First-principles data

Ho₂O₃ (100)/TiS₃ (001) interface
functional: r2SCAN+rVV10
work of separation: 0.67 J/m²
shortest distance across: 1.55 Å
interface dipole: -0.88 eV